Computed values

V3Fe4 (No. 139), -1% isotropic strain within the (001) plane by PBEsol+DMFT -> max. long-lived d moment (PM state) 1.127 Bohr magnetons, max. instantaneous d moment 2.010 Bohr magnetons, ratio of the quasiparticle effective mass to the band mass 2.504
AuCuBr6 (R-3) by PBEsol+DMFT -> max. long-lived d moment (PM state) 0.004 Bohr magnetons, max. instantaneous d moment 0.239 Bohr magnetons
PtRu (No. 166) by PBEsol+DMFT -> max. long-lived d moment (PM state) 0.248 Bohr magnetons, max. instantaneous d moment 1.620 Bohr magnetons, ratio of the quasiparticle effective mass to the band mass 1.183
Ba2CaCu2Tl2O8 (I4/mmm), at 16 GPa by PBEsol+DMFT -> max. long-lived d moment (PM state) 0.095 Bohr magnetons, max. instantaneous d moment 0.716 Bohr magnetons, ratio of the quasiparticle effective mass to the band mass 1.317
TiWCSi (R3m) by PBEsol+DMFT -> max. long-lived d moment (PM state) 0.117 Bohr magnetons, max. instantaneous d moment 1.569 Bohr magnetons, ratio of the quasiparticle effective mass to the band mass 1.066
NbCo2Sb (Fm-3m) by PBEsol+DMFT -> max. long-lived d moment (PM state) 0.414 Bohr magnetons, max. instantaneous d moment 1.697 Bohr magnetons, ratio of the quasiparticle effective mass to the band mass 1.558
Pb3Ni2Se5 (No. 65) by PBEsol+DMFT -> max. long-lived d moment (PM state) 1.000 Bohr magnetons, max. instantaneous d moment 1.189 Bohr magnetons
FeGe2 (I4/mcm) by PBEsol+DMFT -> max. long-lived d moment (PM state) 0.928 Bohr magnetons, max. instantaneous d moment 1.895 Bohr magnetons, ratio of the quasiparticle effective mass to the band mass 2.595